## Ir5GaAl4 (space group P4/mmm), neutral iridium vacancy (site 2 of 3), 40-atom supercell
r²SCAN results
average outward relaxation of the first-neighbor shell around the defect: -0.126 Å
maximum host-atom displacement: 0.126 Å

## (100) Zn5S2Te3 surface (space group I-4m2), d_slab = 6.2 Å
GGA-PBEsol results
ionisation energy: 5.10 eV